Computed values

When tetragonal Ba$_3$GeS$_4$ in P4/mmm is calculated with rSCAN, the harmonic average of the effective mass of holes over crystal directions is 0.388 m_e and the median optical transition energy E$_{med}$ is 4.147 eV.
When tetragonal Sc$_3$Cu$_4$ in I4/mmm (-0.8% isotropic strain within the (001) plane) is calculated with SevenNet-0 (machine-learned potential), the strain-induced change in total energy is 0.469 meV per atom and the ⟨σ$_∥$⟩ (tension positive) is -0.586 GPa.